- Ga$_2$SiO$_3$ (P1): r2SCAN mass per unit volume 4.08 g/cm3, energy above the lowest-energy combination of other phases 70 meV per atom, atomization energy per atom 5.18 eV atom⁻¹, Fermi-level density of states 0.06 per eV per atom
- RbPO$_3$ (R3m), no spin: r2SCAN mass per unit volume 2.96 g/cm3, atomization energy per atom 4.71 eV atom⁻¹
- Fe$_3$B$_2$O$_6$ (Pnnm): r2SCAN+U mass per unit volume 4.33 g/cm3, energy above the lowest-energy combination of other phases 5 meV per atom
- orthorhombic ZnTi2GeS6 (Pna21): r2SCAN+rVV10 mass per unit volume 3.65 g/cm3, energy above the lowest-energy combination of other phases 92 meV per atom, atomization energy per atom 4.48 eV atom⁻¹
- Ge$_2$C (Cmmm): r2SCAN mass per unit volume 4.58 g/cm3, energy above the lowest-energy combination of other phases 50 meV per atom, atomization energy per atom 5.07 eV atom⁻¹, Fermi-level density of states 0.01 per eV per atom
- Sc4SnO (C2/c): r2SCAN mass per unit volume 4.49 g/cm3, energy above the lowest-energy combination of other phases 111 meV per atom, atomization energy per atom 4.99 eV atom⁻¹, Fermi-level density of states 0.38 per eV per atom
- TaCu$_2$O$_4$ (I4$_1$/amd): r2SCAN mass per unit volume 6.98 g/cm3, energy above the lowest-energy combination of other phases 172 meV per atom, atomization energy per atom 5.58 eV atom⁻¹, Fermi-level density of states 0.42 per eV per atom
- Sc$_2$SbTe$_5$ (P1): r2SCAN+rVV10 mass per unit volume 5.63 g/cm3, energy above the lowest-energy combination of other phases 49 meV per atom, atomization energy per atom 3.86 eV atom⁻¹
- NbMgLaCaO$_6$ (P2$_1$): r2SCAN+U mass per unit volume 5.28 g/cm3
- NaCl-type AgI: r2SCAN mass per unit volume 6.78 g/cm3, energy above the lowest-energy combination of other phases 40 meV per atom, atomization energy per atom 2.33 eV atom⁻¹ [measured: AgI (iodyrite, P63mc): density = 5.68 g/cm³; AgI (phase not stated): cohesive energy = 108.3 kcal/mol (experimental atomization energy per formula unit)]
- WNi$_2$O$_6$ (P$\bar{3}$): r2SCAN+U mass per unit volume 5.59 g/cm3, energy above the lowest-energy combination of other phases 71 meV per atom
- NiLu$_2$O$_5$ (C2/c): r2SCAN+U mass per unit volume 9.23 g/cm3, energy above the lowest-energy combination of other phases 116 meV per atom